Computed values

Mo interstitial in a-Ge₂As₃Se₅ (in the 0 charge state, mean over the most stable site of each cell) was studied in r²SCAN (remark: a learned potential made the glass; the guest binds to a flaw of the glass in some cells), where its Bader charge on the Mo atom equals 1.11 e and its total magnetization equals 1 Bohr magnetons.
Within rev-vdW-DF2, Mo(C₆H₆)(CO)₃ on H-precovered Mo(110) (11.4 H/nm²) (surface cell area 1.75 nm²) (remark: this method missed its lab check on clean surfaces) is found to have an adsorbate binding energy (negative = attractive) of -4.53 eV.
Within optB88-vdW//rev-vdW-DF2, the reaction Rh(acac)(cod)* → Rh(acac)* + cod* on Rh(100) (acac: acetylacetonate, cod: 1,5-cyclooctadiene) (remark: this method puts whole depositions too far uphill) is found to have an energy change of the surface reaction, each species adsorbed on its own of 0.05 eV.
the transition state of the gas-phase silylation Ni(Me-amd)2 + Si2H6 → Ni(Me-amd)(SiH3) + SiH3N(C(CH3)(NCH3))(CH3) (triplet path; Me-amd: N,N'-dimethylacetamidinate) was studied in ωB97X-D3(BJ), where its r_Si–N (forming bond) equals 1.84 Å and its forming-bond Si-N Mayer BO equals 0.81.